am-InGaZnO4, Ga atom (bonded to 5 O at 1.86 to 2.11 Å), melt-quench model no. 1, without defects / HSE06 on r2SCAN geometries (remark: such values missed their lab check; a learned potential made the glass) / C_Q(⁷¹Ga): -27.8 MHz